## Rb2NiAs2 (space group Cmcm), (100) surface, 6.8 Å film
r²SCAN results
ionization energy: 1.40 eV

## ordered ZnS0.2Se0.4Te0.4(010) surface (space group Cm), film thickness 4.1 Å
HISS results
ionization energy: 6.54 eV

## SnTiHf2S8 (space group C2/m), free-standing 2D crystal, 2 monolayers
r2SCAN+D3(BJ) results
ionization energy: 6.68 eV

## ordered Mg0.2Cd0.8Se0.2Te0.8(010) surface (space group Cm), film thickness 4.5 Å
GGA-PBEsol results
ionization energy: 5.56 eV